With LAK, we obtain for Zr8CoNi3 (space group P422) (remark: doubtful: it includes the strain energy of another functional's geometry) a mixing enthalpy with respect to I4/mcm Zr2Co and I4/mcm Zr2Ni of 5.914 meV atom⁻¹.
Calculations on Zr8Co3Ni (space group P422) with LDA (remark: doubtful: it includes the strain energy of another functional's geometry) yield a mixing enthalpy with respect to I4/mcm Zr2Co and I4/mcm Zr2Ni of -1.140 meV atom⁻¹.
With LAK, we obtain for Zr4CoNi (space group I422) (remark: doubtful: it includes the strain energy of another functional's geometry) a mixing enthalpy with respect to I4/mcm Zr2Co and I4/mcm Zr2Ni of 12.45 meV atom⁻¹.